Task: estimate the PBEsol result for Si: silicon with 1 C, 1 O, 1 Si and 1 H added, structure a9f6d8.
Answer: energy from the start -3.39 eV